With PBEsol, we obtain for iron at the cobalt position (FeCo) (next to 9 Co and 3 Ni) in Co3Ni [P-6m2, hexagonal] (8.33% Fe doping) a near-Fermi-level density of states (DOS, window half-width ≈ 0.4 eV) of 1.056 states/eV per atom, a DOS spin polarization near E_F of -49.03 %, a net spin magnetisation per cell of 21.9 μ_B and a largest single-site spin moment (m_max) of 2.430 μ_B.
Calculations on NbPt6Sn [P4/mmm, tetragonal] with HSE12s yield a near-Fermi-level density of states (DOS, window half-width ≈ 0.4 eV) of 0.439 states/eV per atom.
With BLYP, we obtain for Zr2Si [I4/mcm] a near-Fermi-level density of states (DOS, window half-width ≈ 0.4 eV) of 0.608 states/eV per atom.
With r2SCAN, we obtain for a neutral calcium-on-gold antisite defect (CaAu) (next to 12 Au) in CaAu7 [Fm-3m, cubic] (supercell of 32 atoms) a near-Fermi-level density of states (DOS, window half-width ≈ 0.4 eV) of 0.320 states/eV per atom.
Calculations on a neutral missing ruthenium atom (VRu) in ScRuNiSi2 [I-4m2, tetragonal] (supercell of 25 atoms) with HSE06 yield a near-Fermi-level density of states (DOS, window half-width ≈ 0.4 eV) of 0.328 states/eV per atom.
Calculations on a neutral missing zirconium atom (VZr) (site 1 of 2) in ZrTiN2 [P-3m1, trigonal] (supercell of 48 atoms) with r2SCAN yield a near-Fermi-level density of states (DOS, window half-width ≈ 0.4 eV) of 0.348 states/eV per atom.
With r2SCAN, we obtain for indium at the magnesium position (InMg) (site 2 of 3) in BaMg6Ag2 [P4/mmm, tetragonal] (8.33% In doping) a near-Fermi-level density of states (DOS, window half-width ≈ 0.4 eV) of 0.463 states/eV per atom.
Calculations on cobalt at the ruthenium position (CoRu) in Ru2GeSi [Fm-3m, cubic] (1 of 16 replaced) with HSE06 yield a near-Fermi-level density of states (DOS, window half-width ≈ 0.4 eV) of 0.161 states/eV per atom.
With r²SCAN+rVV10, we obtain for Sc3Hf3MnSe2 [P-62m, hexagonal] a near-Fermi-level density of states (DOS, window half-width ≈ 0.4 eV) of 0.932 states/eV per atom.
With rMS-RPBEl, we obtain for Mg4IrCu3 [P4/mmm] a near-Fermi-level density of states (DOS, window half-width ≈ 0.4 eV) of 0.372 states/eV per atom.
With TASK, we obtain for N substituting for C (site 2 of 2) in Ti4C3Sb [P63/mmc] (5.56% N) a near-Fermi-level density of states (DOS, window half-width ≈ 0.4 eV) of 0.391 states/eV per atom.
Calculations on a neutral aluminum-on-germanium antisite defect (AlGe) in CoAl6Ge2 [P31m, trigonal] (supercell of 27 atoms) with r²SCAN+SOC yield a near-Fermi-level density of states (DOS, window half-width ≈ 0.4 eV) of 0.236 states/eV per atom.
With r2SCAN, we obtain for a neutral missing scandium atom (VSc) in ScPtAg [P4/nmm, tetragonal] (supercell of 24 atoms) a near-Fermi-level density of states (DOS, window half-width ≈ 0.4 eV) of 0.447 states/eV per atom.
With HSE06, we obtain for a neutral missing platinum atom (VPt) (site 3 of 4) in Ti2Pt9In [P4/mmm, tetragonal] (supercell of 24 atoms) a near-Fermi-level density of states (DOS, window half-width ≈ 0.4 eV) of 0.348 states/eV per atom.
Calculations on lead at the indium position (PbIn) in Ca2PdIn [P4/mmm, tetragonal] (1 of 8 replaced) with r2SCAN yield a near-Fermi-level density of states (DOS, window half-width ≈ 0.4 eV) of 0.472 states/eV per atom.
With r2SCAN, we obtain for aluminum at the tin position (AlSn) (site 1 of 3) in Ba2MgAg3Sn4 [C222, orthorhombic] (1 of 12 replaced) a near-Fermi-level density of states (DOS, window half-width ≈ 0.4 eV) of 0.406 states/eV per atom.